{"formula": "H-terminated Si0.5Ge0.5(100)-(2×1) (one H per dimer atom) after addition of 3.3 HF per nm²", "case": "recoil ejection of GeH2 from the surface, COM kick to GeH2 along the outward normal, E_recoil = 6.368 eV, 2 Ge-Si bonds to slab, group's Ge at depth 3.16 Å from topmost atom, A_cell = 1.22 nm², T = 0 K, one run", "xc": "r²SCAN molecular dynamics", "peak restoring force on the GeH2 group [eV/Å]": 3.56, "vertical displacement of GeH2 at maximum force [Å]": 1.18, "outgoing polar angle θ_out of GeH2 at the point of escape [degrees]": 29, "surface-parallel component of the GeH2 translational energy at escape [eV]": 0.02, "E_kin (rot. + vib.) of the outgoing GeH2 as it escapes the surface [eV]": 0.02, "kinetic energy Ek of the slab as the GeH2 comes free of the surface [eV]": 1.56}